YScSi (space group I4/mmm), (001) surface, 7.6 Å film | HSE (remark: doubtful: it includes the strain energy of another functional's geometry) | surface energy per unit area: 1.0 J m-2